cubic TiFeIrIn (F4̄3m) by r²SCAN (remark: doubtful: the gap is so narrow that the bands may be crossed or inverted) -> theoretical VBM–CBM gap 0.0 eV
tetragonal FrIn₂Cl₃ (I4/mmm) by r2SCAN+SOC -> volume 38 A^3/atom
MnTaGaC (P-3m1) by PBEsol -> volume 13 A^3/atom
CuAl2-type In2Cu (I4/mcm) by HISS (remark: without LO-TO splitting) -> highest phonon wavenumber at q = 0 (without LO–TO splitting) 174 cm⁻¹
monoclinic Mg₂Zn₂Se₃Te (Cm) by PET-OMAD-S (machine-learned potential) -> volume 22 A^3/atom
cubic vanadium metal (Pm3̄n) by LDA -> mean density of states in a window of roughly ±0.2 eV centred on E_F 1.413 states/eV per atom
tetragonal MnGaSi (I4/mmm), biaxially strained by -2% in the (001) plane by r²SCAN -> unit-cell edge length a 2.882 Å, cell parameter along the c axis 18.58 Å, density 6.575 g/cm³, mean NN distance 2.375 Å, min. Si–1NN distance 2.300 Å, longest Si–neighbour distance in the first coordination sphere 2.882 Å
rhombohedral MoPd₄ (R3̄m), biaxially strained by +0.75% in the (0001) plane by LDA -> mean density of states in a window of roughly ±0.2 eV centred on E_F 1.338 states/eV per atom
tetragonal NbRu₂RhAl₂ (P4mm) by PET-OMat-S (machine-learned potential) -> E_form -0.6 eV/atom
tetragonal dimanganese phosphide (I4/mcm), sheared by +2.4% between the [001] and [110] axes by PET-OMAD-S (machine-learned potential) (remark: without LO-TO splitting) -> highest phonon wavenumber at q = 0 (without LO–TO splitting) 550 cm⁻¹
orthorhombic Ca₂RhCuGa (Imm2), at 0.5 gigapascals by PBEsol -> volume 20 A^3/atom
In4P3Sb (I-42m) by LDA -> volume 27 A^3/atom
HfCo3B (Pm-3m) by HSE06 -> E_form -0.1 eV/atom
Al5P2As2Bi (R3m) by r²SCAN -> theoretical VBM–CBM gap 0.0 eV
tetragonal Cd₂GeSiAs₄ (I4̄) by PET-MAD-S 1.6 (machine-learned potential) -> K_0 62 GPa
hexagonal SrPdAg₄ (P6̄m2), constrained to the SrPdCu₄ lattice by optB86b-vdW -> mean density of states in a window of roughly ±0.2 eV centred on E_F 0.231 states/eV per atom
trigonal CsSrGaCl₆ (P312) by r2SCAN+SOC -> E_form -2.0 eV/atom
hexagonal Ti₃Ru₂CoAl₃ (P6̄2m) by mBEEF -> E_form -0.6 eV/atom
TiNi2Al9 (P-1) by r²SCAN -> volume 15 A^3/atom
BaHfN2 (P4/nmm) by PBEsol on HSE06 bands+SOC -> μ_n (directional avg., T = 300 K) 76.69 cm²/Vs, electron mobility in the ab plane at 300 K 115.0 cm²/Vs, electron mobility μ_e in the c direction at 300 K 0.131 cm²/Vs, orientation-averaged mobility of holes at 300 K 45.48 cm²/Vs, basal-plane hole mobility at 300 K 60.85 cm²/Vs, hole mobility along the c axis at 300 K 14.74 cm²/Vs
Ba4Zr3PbO12 (Im-3m), -0.8% uniaxial strain along [111] by SevenNet-l3i5 (machine-learned potential) (remark: without LO-TO splitting) -> highest phonon wavenumber at q = 0 (without LO–TO splitting) 739 cm⁻¹
trigonal SrAlGaGe₂O₈ (P3) by r²SCAN (remark: doubtful: the cell and its end members may not have kept one structure) -> enthalpy of mixing ΔH_mix from the P3̄ end members SrAl₂Ge₂O₈ and SrGa₂Ge₂O₈ 1.490 meV/atom
BeZn3S4 (P-43m) by WC -> hole conductivity effective mass (directional harmonic mean) 0.438 mₑ
tetragonal TiMoRu₃Ir₃ (P4mm) by PBEsol -> K_0 320 GPa